Computed values

According to r2SCAN+U, calcite-type manganous carbonate has a valence-band hole effective mass within the ab plane of 3.0 mₑ and a hole effective mass along c of 8.3 mₑ.

According to DFT-r2SCAN, K3LiPtO4 (C2/c) has a hole mass along an axis tilted 23° from [101] of 10 mₑ and a m_h* (∥ b) of 21 mₑ.

At the r2SCAN+rVV10 level, C12H9BrN4O (P-1) shows a hole mass along an axis tilted 10° from [1−11] of 0.91 mₑ, a hole mass along an axis tilted 26° from [111] of 7.0 mₑ and an effective hole mass along a direction tilted 30° from the normal to the b–c plane of 34 mₑ.

According to r2SCAN+rVV10, CrUS4 (P2/m) has a m_h* (∥ b) of 6.4 mₑ.

At the r2SCAN+U level, U2O2Cl4F (Cmmm) shows a m_h* (∥ b) of 2.0 mₑ and a m_h* along a of 3.8 mₑ.

At the r2SCAN+rVV10 level, C16H22CdN4O8 (P-1) shows an effective mass of holes at 11° to the ac-plane normal of 1.8 mₑ and an effective hole mass along a direction 2° from the a axis of 2.4 mₑ.

At the r2SCAN+rVV10 level, C4H10N2 (P21/c) shows a hole effective mass at 10° from the c axis of 3.0 mₑ, a m_h* (∥ b) of 3.6 mₑ and an effective hole mass along a direction tilted 10° from the normal to the b–c plane of 9.0 mₑ.

According to DFT-r2SCAN, KNa2IrN2 (Pnnm) has a hole effective mass along c of 0.60 mₑ, a m_h* along a of 11 mₑ and a m_h* (∥ b) of 45 mₑ.

At the DFT-r2SCAN level, Zn3GaB6PO12 (R3m) shows a valence-band hole effective mass within the ab plane of 2.5 mₑ and a hole effective mass along c of 16 mₑ.

According to r2SCAN+rVV10, Na2LiY3Se6 (C2/m) has an effective hole mass along a direction 6° from the a axis of 0.90 mₑ, a m_h* (∥ b) of 0.92 mₑ and a m_h at 6° to the (001) plane normal of 1.0 mₑ.

According to r2SCAN+rVV10, K2As2P (Fmmm) has a m_h* (∥ b) of 0.40 mₑ, a m_h* along a of 0.47 mₑ and a hole effective mass along c of 2.2 mₑ.

According to r2SCAN+U, Na4Ni3MnO8 (C2/m) has a m_h* (∥ b) of 1.4 mₑ and a m_h* along a of 1.7 mₑ.

At the r2SCAN+rVV10 level, Cs3SnPSe7 (P-1) shows a hole mass along an axis tilted 14° from [1−11] of 8.0 mₑ and an effective hole mass along a direction 4° from the a axis of 40 mₑ.

At the r2SCAN+rVV10 level, C5H6OS (P212121) shows a m_h* (∥ b) of 3.6 mₑ, a hole effective mass along c of 4.7 mₑ and a m_h* along a of 18 mₑ.

At the DFT-r2SCAN level, CsRbCdF4 (I4mm) shows a valence-band hole effective mass within the ab plane of 1.5 mₑ.

At the DFT-r2SCAN level, indium oxide hydroxide (InO(OH)) (Pmn21) shows a hole effective mass along c of 1.4 mₑ, a m_h* along a of 4.5 mₑ and a m_h* (∥ b) of 6.7 mₑ.

According to DFT-r2SCAN, ScAsS (Pnma) has a m_h* along a of 0.35 mₑ, a hole effective mass along c of 0.51 mₑ and a m_h* (∥ b) of 0.55 mₑ.

According to r2SCAN+rVV10, TlIn4Cl5 (I4/m) has a valence-band hole effective mass within the ab plane of 0.41 mₑ and a hole effective mass along c of 0.36 mₑ.

At the r2SCAN+rVV10 level, Rb3SiTe3 (C2/m) shows a hole mass along an axis tilted 2° from [10−1] of 0.67 mₑ, a m_h* (∥ b) of 1.1 mₑ and a hole mass along an axis tilted 7° from [101] of 2.4 mₑ.

At the r2SCAN+rVV10 level, ReClF3 (P-1) shows an effective hole mass along a direction tilted 13° from the normal to the b–c plane of 12 mₑ and a hole effective mass at 23° from the b axis of 25 mₑ.

At the DFT-r2SCAN level, Rb2ZrSiO5 (Pnma) shows a m_h* (∥ b) of 0.94 mₑ, a hole effective mass along c of 11 mₑ and a m_h* along a of 20 mₑ.

According to r2SCAN+rVV10, Na3GdI2Br4 (C2) has a m_h* along [101] of 0.45 mₑ, a m_h* along [10−1] of 19 mₑ and a m_h* (∥ b) of 32 mₑ.

At the r2SCAN+U level, CoAs2O4 (P42/m) shows a valence-band hole effective mass within the ab plane of 18 mₑ and a hole effective mass along c of 10 mₑ.

According to r2SCAN+rVV10, TlSrO2Br (P21/m) has a m_h* (∥ b) of 1.9 mₑ, a hole effective mass perpendicular to the ab plane of 5.6 mₑ and a m_h* along a of 34 mₑ.